| formula | space group | theory | computed conduction band minimum relative to the small hole polaron level, with any spin-orbit correction to Eg [eV] |
|---|---|---|---|
| sodium orthotitanate | Cmcm | derived from HSE06, and from the study of self-trapping (r2SCAN, with the carrier's self-interaction removed), with any spin-orbit correction | 3.29 |
| LiH₉C₅O₂ | P2₁/c | derived from HSE06, and from the study of self-trapping (r2SCAN+rVV10, with the carrier's self-interaction removed), with any spin-orbit correction | 4.93 |
| zincblende magnesium selenide | - | derived from HSE06, and from the study of self-trapping (r2SCAN+rVV10, with the carrier's self-interaction removed), with any spin-orbit correction | 2.85 |
| Mg₃NF₃ | Pmmm | derived from HSE06, and from the study of self-trapping (r2SCAN, with the carrier's self-interaction removed), with any spin-orbit correction | 1.89 |
| Rb2MgZnF6 | P4/mmm | derived from HSE06, and from the study of self-trapping (r2SCAN, with the carrier's self-interaction removed), with any spin-orbit correction | 4.79 |
| Be₂PN₃ | Cmc2₁ | derived from HSE06, and from the study of self-trapping (r2SCAN, with the carrier's self-interaction removed), with any spin-orbit correction | 4.97 |
| BaSnS3 | P212121 | derived from HSE06, and from the study of self-trapping (r2SCAN, with the carrier's self-interaction removed), with any spin-orbit correction | 2.04 |
| potassium hexacyanoplatinate(IV) | P3̄1m | derived from HSE06, and from the study of self-trapping (r2SCAN+rVV10, with the carrier's self-interaction removed), with any spin-orbit correction | 6.38 |